{"formula": "Ca3Ir2Ge4", "sg": "C2/m", "case": "(010) surface, 6.4 Å film", "xc": "r2SCAN+SOC", "remark": "doubtful: it includes the strain energy of another functional's geometry", "γ_surf [J/m2]": 1.09}
{"formula": "SrCo4Ge6 (001)", "sg": "#121", "case": "4.3 Å thick film", "xc": "DFT (r2SCAN)", "γ_surf [J/m2]": 1.44}
{"formula": "rock-salt zinc(II) oxide (110)", "case": "7.6 Å thick film", "xc": "DFT (r2SCAN)", "γ_surf [J/m2]": 1.81}
{"formula": "KHBr2 (100)", "sg": "#140", "case": "10.9 Å thick film", "xc": "PET-MAD-S 1.6 (machine-learned potential)", "γ_surf [J/m2]": 0.14}
{"formula": "Y3Ag2In", "sg": "P4/mmm", "case": "(101) surface, 6.8 Å film", "xc": "hybrid DFT (HSE06)", "remark": "doubtful: it includes the strain energy of another functional's geometry", "γ_surf [J/m2]": 1.15}
{"formula": "Mg4AlSn (101)", "sg": "#123", "case": "15.4 Å thick film", "xc": "vdW-DF-C09", "remark": "doubtful: it includes the strain energy of another functional's geometry", "γ_surf [J/m2]": 0.75}
{"formula": "IrAsTe (001)", "sg": "#14", "case": "15.5 Å thick film", "xc": "DFT-LDA", "remark": "doubtful: it includes the strain energy of another functional's geometry", "γ_surf [J/m2]": 1.12}
{"formula": "Sc3Pd7 (100)", "sg": "#12", "case": "21.1 Å thick film", "xc": "BEEF-vdW", "remark": "doubtful: it includes the strain energy of another functional's geometry", "γ_surf [J/m2]": 1.41}
{"formula": "AgIn2AsSe2", "sg": "I-4m2", "case": "(100) surface, 10.7 Å film", "xc": "DFT (PBEsol)", "γ_surf [J/m2]": 0.45}
{"formula": "CsTlCu2Cl4 (100)", "sg": "#23", "case": "14.7 Å thick film", "xc": "DFT (r2SCAN)", "γ_surf [J/m2]": 0.14}
{"formula": "vanadium(III) oxyfluoride (VOF)", "sg": "#92", "case": "(001) surface, 7.6 Å thick film", "xc": "MACE-MPA-0 (machine-learned potential)", "γ_surf [J/m2]": 1.48}
{"formula": "In4GaP4As (100)", "sg": "#119", "case": "6.2 Å thick film", "xc": "DFT (r2SCAN)", "remark": "doubtful: it includes the strain energy of another functional's geometry", "γ_surf [J/m2]": 0.75}
{"formula": "Zr3Ta2AlC2 (11-20)", "sg": "#156", "case": "7.9 Å thick film", "xc": "DFT-LDA", "remark": "doubtful: it includes the strain energy of another functional's geometry", "γ_surf [J/m2]": 2.65}
{"formula": "Sc5Ni4Zn", "sg": "P4/mmm", "case": "(110) surface, 8.9 Å film", "xc": "DFT (PBEsol)", "γ_surf [J/m2]": 1.43}
{"formula": "TiTa2", "sg": "I4/mmm", "case": "(110) surface, 13.9 Å film", "xc": "LDA (VWN)", "remark": "doubtful: it includes the strain energy of another functional's geometry", "γ_surf [J/m2]": 2.35}
{"formula": "RhPt3", "sg": "I4/mmm", "case": "(100) surface, 7.8 Å film", "xc": "MACE-MPA-0 (machine-learned potential)", "γ_surf [J/m2]": 2.01}
{"formula": "V2RhC (11-20)", "sg": "#194", "case": "4.2 Å thick film", "xc": "PET-OMat-S (machine-learned potential)", "γ_surf [J/m2]": 2.77}
{"formula": "orthorhombic MnCoGe (001)", "case": "10.5 Å thick film", "xc": "PET-OMat-S (machine-learned potential)", "γ_surf [J/m2]": 2.09}
{"formula": "Rh2Ni (010)", "sg": "#59", "case": "9.2 Å thick film", "xc": "r2SCAN+rVV10", "γ_surf [J/m2]": 2.97}
{"formula": "La2Fe3 (10-10)", "sg": "#164", "case": "10.5 Å thick film", "xc": "HISS", "remark": "doubtful: it includes the strain energy of another functional's geometry", "γ_surf [J/m2]": 0.97}
{"formula": "Sc5CN4 (001)", "sg": "#87", "case": "4.5 Å thick film", "xc": "DFT (PBEsol)", "γ_surf [J/m2]": 1.37}
{"formula": "LaHfSbO6 (11-20)", "sg": "#149", "case": "8.1 Å thick film", "xc": "DFT (r2SCAN)", "γ_surf [J/m2]": 1.42}
{"formula": "Mg8La (110)", "sg": "#139", "case": "13.6 Å thick film", "xc": "optB88-vdW", "remark": "doubtful: it includes the strain energy of another functional's geometry", "γ_surf [J/m2]": 0.68}
{"formula": "Nb8V2Mo (100)", "sg": "#12", "case": "15.1 Å thick film", "xc": "DFT (r2SCAN)", "γ_surf [J/m2]": 2.68}
{"formula": "Ti2PtAgAl2 (11-20)", "sg": "#187", "case": "8.8 Å thick film", "xc": "EAM (force field)", "γ_surf [J/m2]": 1.14}
{"formula": "RhPd2In6 (10-10)", "sg": "#164", "case": "7.8 Å thick film", "xc": "DFT (PBEsol)", "γ_surf [J/m2]": 1.07}
{"formula": "TaNbW2 (110)", "sg": "#123", "case": "11.3 Å thick film", "xc": "vdW-DF3-opt1", "remark": "doubtful: it includes the strain energy of another functional's geometry", "γ_surf [J/m2]": 3.09}
{"formula": "V5Mo4Rh", "sg": "P4/mmm", "case": "(110) surface, 8.6 Å film", "xc": "HSE12s", "remark": "doubtful: it includes the strain energy of another functional's geometry", "γ_surf [J/m2]": 2.95}
{"formula": "KInTe2 (100)", "sg": "#140", "case": "12.8 Å thick film", "xc": "PBEsol+D3", "remark": "doubtful: it includes the strain energy of another functional's geometry", "γ_surf [J/m2]": 0.39}
{"formula": "CoIn5 (100)", "sg": "#140", "case": "3.5 Å thick film", "xc": "hybrid DFT (HSE06)", "remark": "doubtful: it includes the strain energy of another functional's geometry", "γ_surf [J/m2]": 0.52}
{"formula": "LaCo2 (11-20)", "sg": "#191", "case": "3.9 Å thick film", "xc": "AM05", "remark": "doubtful: it includes the strain energy of another functional's geometry", "γ_surf [J/m2]": 1.85}
{"formula": "WCr (001)", "sg": "#129", "case": "18.0 Å thick film", "xc": "DFT-LDA", "remark": "doubtful: it includes the strain energy of another functional's geometry", "γ_surf [J/m2]": 4.20}